{"compound": "Mn5Fe2Ni3", "space_group": "P4/mmm", "method": "SevenNet-l3i5 (machine-learned potential)", "Hill shear modulus [GPa]": 65.82, "Hill-averaged Young's modulus [GPa]": 175.9, "elastic modulus C11 [GPa]": 217.1, "elastic modulus C12 [GPa]": 188.6, "elastic modulus C13 [GPa]": 134.2, "elastic modulus C33 [GPa]": 263.8}
{"compound": "In2AlPdRh2Zr3", "space_group": "No. 38", "method": "SevenNet-l3i5 (machine-learned potential)", "Hill shear modulus [GPa]": 17.72, "Hill-averaged Young's modulus [GPa]": 50.13, "highest Γ-point phonon frequency of the simulation cell [cm^-1]": 302.3, "ΔH_mix relative to Zr3Rh2PdAl3 (P-62m) and Zr3Rh2PdIn3 (P-62m) [meV atom⁻¹]": -28.64, "Poisson's ratio (Hill)": 0.415, "speed of sound (longitudinal, polycrystalline) [km/s]": 3.879}
{"compound": "Ru3Ba4O10", "space_group": "No. 64", "method": "DFT-PBEsol", "remark": "doubtful", "Hill shear modulus [GPa]": 44.91, "Hill-averaged Young's modulus [GPa]": 119.0, "Poisson's ratio (Hill)": 0.325}
{"compound": "ordered Si2Se0.75S0.25", "space_group": "No. 8", "method": "BEEF-vdW", "Hill shear modulus [GPa]": 18.61, "Hill-averaged Young's modulus [GPa]": 45.26, "highest Γ-point phonon frequency of the simulation cell [cm^-1]": 524.2, "ΔH_mix relative to Si2Se (Cmcm) and Si2S (Cmcm) [meV atom⁻¹]": -0.137, "Poisson's ratio (Hill)": 0.216}
{"compound": "CdMgSeTe", "space_group": "No. 160", "method": "PET-MAD-S 1.6 (machine-learned potential)", "Hill shear modulus [GPa]": 15.45, "Hill-averaged Young's modulus [GPa]": 41.31, "elastic modulus C11 [GPa]": 66.43, "elastic modulus C12 [GPa]": 31.17, "elastic modulus C13 [GPa]": 28.53, "elastic modulus C33 [GPa]": 70.82}
{"compound": "Ag2ZnIn2S5", "space_group": "Cm", "method": "PET-OMAD-S (machine-learned potential)", "Hill shear modulus [GPa]": 18.25, "Hill-averaged Young's modulus [GPa]": 49.91, "Poisson's ratio (Hill)": 0.367, "speed of sound (longitudinal, polycrystalline) [km/s]": 4.222, "polycrystalline transverse sound velocity [km/s]": 1.934, "Debye temperature from elastic constants [K]": 228.7}
{"compound": "Hg2ZnSSe2", "space_group": "No. 36", "method": "PET-MAD-S 1.6+D3(BJ) (machine-learned potential)", "Hill shear modulus [GPa]": 17.56, "Hill-averaged Young's modulus [GPa]": 47.76, "highest Γ-point phonon frequency of the simulation cell [cm^-1]": 307.5, "Poisson's ratio (Hill)": 0.360, "speed of sound (longitudinal, polycrystalline) [km/s]": 3.357, "polycrystalline transverse sound velocity [km/s]": 1.569}
{"compound": "ZnBe3Te2S2", "space_group": "No. 35", "method": "PET-MAD-S 1.6 (machine-learned potential)", "Hill shear modulus [GPa]": 43.60, "Hill-averaged Young's modulus [GPa]": 107.8, "highest Γ-point phonon frequency of the simulation cell [cm^-1]": 550.1, "ΔH_mix relative to Be3ZnTe4 (P-43m) and Be3ZnS4 (P-43m) [meV atom⁻¹]": 97.67, "Poisson's ratio (Hill)": 0.236, "speed of sound (longitudinal, polycrystalline) [km/s]": 5.379}
{"compound": "Mo2Ta4ZrHfC6", "space_group": "No. 6", "method": "PET-MAD-S 1.6 (machine-learned potential)", "Hill shear modulus [GPa]": 131.5, "Hill-averaged Young's modulus [GPa]": 335.6, "highest Γ-point phonon frequency of the simulation cell [cm^-1]": 683.1, "ΔH_mix relative to HfTa2MoC3 (R3m) and ZrTa2MoC3 (R3m) [meV atom⁻¹]": -0.130, "Poisson's ratio (Hill)": 0.276, "speed of sound (longitudinal, polycrystalline) [km/s]": 5.936}
{"compound": "GaAlSTe2", "space_group": "Cc", "method": "PET-OMAD-S (machine-learned potential)", "Hill shear modulus [GPa]": 17.25, "Hill-averaged Young's modulus [GPa]": 41.69, "highest Γ-point phonon frequency of the simulation cell [cm^-1]": 452.4, "Poisson's ratio (Hill)": 0.208, "speed of sound (longitudinal, polycrystalline) [km/s]": 3.209, "polycrystalline transverse sound velocity [km/s]": 1.948}
{"compound": "Na3AsS4", "space_group": "Pmn21", "method": "PET-OMAD-S (machine-learned potential)", "Hill shear modulus [GPa]": 5.20, "Hill-averaged Young's modulus [GPa]": 14.51, "highest Γ-point phonon frequency of the simulation cell [cm^-1]": 414.9, "Poisson's ratio (Hill)": 0.394, "speed of sound (longitudinal, polycrystalline) [km/s]": 3.777, "polycrystalline transverse sound velocity [km/s]": 1.577}
{"compound": "CrTaHfN3", "space_group": "No. 12", "method": "MACE-MPA-0 (machine-learned potential)", "Hill shear modulus [GPa]": 78.80, "Hill-averaged Young's modulus [GPa]": 210.0, "highest Γ-point phonon frequency of the simulation cell [cm^-1]": 563.2, "Poisson's ratio (Hill)": 0.332, "speed of sound (longitudinal, polycrystalline) [km/s]": 5.099, "polycrystalline transverse sound velocity [km/s]": 2.556}
{"compound": "CaAu4Ag2", "space_group": "I4/mmm", "method": "PET-OMat-S (machine-learned potential)", "Hill shear modulus [GPa]": 22.18, "Hill-averaged Young's modulus [GPa]": 61.24, "elastic modulus C11 [GPa]": 118.1, "elastic modulus C12 [GPa]": 72.52, "elastic modulus C13 [GPa]": 60.91, "elastic modulus C33 [GPa]": 147.0}
{"compound": "NiTiSc", "space_group": "No. 189", "method": "SevenNet-0 (machine-learned potential)", "Hill shear modulus [GPa]": 14.67, "Hill-averaged Young's modulus [GPa]": 42.13, "elastic modulus C11 [GPa]": 130.7, "elastic modulus C12 [GPa]": 103.6, "elastic modulus C13 [GPa]": 100.1, "elastic modulus C33 [GPa]": 116.6}
{"compound": "ZnRh2Y2", "space_group": "No. 15", "method": "PET-OMat-S (machine-learned potential)", "Hill shear modulus [GPa]": 32.01, "Hill-averaged Young's modulus [GPa]": 86.23, "Poisson's ratio (Hill)": 0.347, "speed of sound (longitudinal, polycrystalline) [km/s]": 4.308, "polycrystalline transverse sound velocity [km/s]": 2.085, "Debye temperature from elastic constants [K]": 255.9}
{"compound": "In2ScYN4", "space_group": "No. 12", "method": "DFT-PBEsol", "Hill shear modulus [GPa]": 108.1, "Hill-averaged Young's modulus [GPa]": 270.6, "Poisson's ratio (Hill)": 0.252}